Simulation summary

At the ωB97X-V level, the gas-phase oxidative addition of HI to RuCl4 to form RuHCl4I (remark: spin-contaminated; a species has a lower, rearranged form) shows a Hirshfeld charge on the Ru in the product of 0.48 e.